Simulation summary

HSE predicts that an O vacancy with added 2 H near the interface of orthorhombic HfO2(100) on amorphous SiO2 (0.3 Å into the orthorhombic HfO2 from interface 1) (remark: one site in one model; this method missed its lab check) has a thermodynamic transition level (+2/0) with respect to the valence band maximum of orthorhombic HfO₂ of 3.85 eV. HISS gives H interstitial defect in the vicinity of the orthorhombic HfO₂(100)/a-Al₂O₃ interface (d = 3.5 Å from interface 1 into a-Al₂O₃, bonding: 1 O (q = +1), 2 Al (q = -1)) (remark: one site in one model; a metastable level in HSE06; the same calculation in HSE06 missed its lab check) a thermodynamic transition level (0/-1) with respect to the valence band maximum of orthorhombic HfO₂ of 3.06 eV.